DFT results

Crystal & Symmetry & System & Method & Result \\
\hline
FNbO3Zn & C2/m & - & r²SCAN & phonon free energy F$_{ph}$(50 K) 64 meV/atom; phonon free energy F$_{ph}$(100 K) 62 meV/atom; phonon free energy F$_{ph}$(200 K) 52 meV/atom; phonon free energy F$_{ph}$(298 K) 34 meV/atom; phonon free energy F$_{ph}$(600 K) -58 meV/atom; phonon free energy F$_{ph}$(1000 K) -235 meV/atom \\
BaCuCrSe3 & P21/m & at 300 K & r²SCAN & size of cubic forces relative to harmonic forces in per cent for classical thermal motion 20; 4ph percentage of the scattering rate of heat-carrying modes 7; coherence contribution to lattice thermal conductivity in percent 6 \\